First-principles data

VASP (PBEsol with hybrid band edges) predicts that Cu2O, doped with 10^17.5 cm⁻³ N, grown at 1100 °C with anion share 1 has a supersaturation of 0.419 eV.
HSE06 defect energies in mass action predicts that 30% InSe-alloyed GaSe:Cd (N_Cd = 10^16.15 cm⁻³, T_growth = 510 °C, anion share = 1) has a log10 of the holes per cm³ of 15.55, a log10 of the compensating charge per cm³ of 12.48 and a supersaturation of 0.190 eV.
r2SCAN gives As5 Ge1 Re1 W3 (Cm) an energy of formation of -0.10 eV/atom.
r2SCAN gives B2 N3 Ni2 Np3 (I4/mmm) a volume of 12.4 Å³/atom.
r2SCAN gives I1 O3 Rb1 (R3m) a hole self-trapping energy of 0.24 eV and a depth of the self-trapped hole's level of 1.65 eV.
LDA predicts that Mo5 S13 Ti2 (R3) has a volume of 16.5 Å³/atom.
r²SCAN+rVV10 gives Rb2 Si12 Yb5(001) surface (Immm) a surface energy of 0.10 J/m2.
r2SCAN predicts that KLiBi2O6 (P-31m) has an electronic permittivity by r2SCAN of 3.39.
r²SCAN+rVV10 predicts that La7Te8 (Fm-3m) has an energy of formation of -1.85 eV/atom.
r2SCAN gives Mg2 Ni1 Zn3 (R-3m) a net moment of 0.00 μB/atom.
Experimentally, NaSbO3 (R-3) has a band gap of 3.6 eV (ilmenite). HSE06 predicts that ilmenite NaSbO3 has a calculated least direct gap of 4.86 eV.
r2SCAN gives O8 Ta2 Zn1 Zr1 (P2) a volume of 11.7 Å³/atom.
r2SCAN gives Ac1 Mg1 Si1(103) surface (P4/nmm) a work function of 2.78 eV.
r2SCAN predicts that the (2-1-13) surface of ScMo6S8 (R-3) (remark: perhaps lowered by a distortion) has a surface energy of 0.60 J/m2.
r2SCAN gives Ba2 Ni1 Si1 (Cmcm) a largest atomic moment of 0.24 μB, a magnetisation of 0.00 T, a size of the spin polarisation at Fermi level of 0.0 % and a lead of parallel spins over the best other order of -1 meV per magnetic atom.
HSE06 gives Cu1 P3 (I-42d) a calculated least direct gap of 1.14 eV, a density of 3.78 g/cm³ and an energy above competing phases of 86 meV/atom.
HSE06 predicts that TlBiCl6 (P312) has a calculated band gap of 2.61 eV.
r2SCAN predicts that Ac1 Cu1 Pb1 (P6_3/mmc) has a density of 9.77 g/cm³, an energy above competing phases of 8 meV/atom, a cohesive energy of 3.91 eV/atom and a states at Fermi level of 0.13 per eV per atom.
Experiment gives BaZrO3 (Pm-3m) a density of 6.26 g/cm³ (cubic, theoretical density). r²SCAN+rVV10 gives cubic BaZrO3 (Pm-3m) a density of 6.23 g/cm³, an energy above competing phases of -54 meV/atom and a cohesive energy of 7.02 eV/atom.
r2SCAN gives B2 Ni2 Sm1 (C2/c) a density of 7.75 g/cm³, an energy above competing phases of -30 meV/atom and a states at Fermi level of 0.44 per eV per atom.
r2SCAN gives MoNiP (P-62m) an energy of formation of -0.58 eV/atom.
Our DFT code (PBEsol) gives Cu: the Cu(111) surface with 1 Cl, 2 Cu and 1 S added, structure 7a96c7 an energy from the start of -0.89 eV.
r2SCAN gives C1 N6 Si4 Y2 (P6_3) a net moment of 0.00 μB/atom.
VASP (PBE) gives AlAs on GaAs at −2.5% strain, cation first (remark: positive if it keeps its carrier in the second material) a valence band offset of 0.499 eV and a conduction band offset of 0.127 eV.